According to DFT (PBEsol), La4ZnMgN4 (Cmmm) (remark: doubtful: the cell and its end members may not have kept one structure) has an energy of mixing from MgLa2N2 and ZnLa2N2 in the I4/mmm structure of 8.534 meV/atom.